Simulation summary

Q: What does r²SCAN+rVV10 give for MnRh3Zn4 [P4/mmm]?
A: The electronic density of states near the Fermi level (within about 0.4 eV) is 0.450 states/eV per atom, the degree of spin polarisation around E_F is -13.32 % and the max. atomic spin moment m_s is 3.927 μ_B.

Task: estimate the MS-PBEl result for a neutral Hf vacancy (site 1 of 2) in HfTaNbC3 [P4mm] (48-atom cell).
Answer: electronic density of states near the Fermi level (within about 0.4 eV) 0.277 states/eV per atom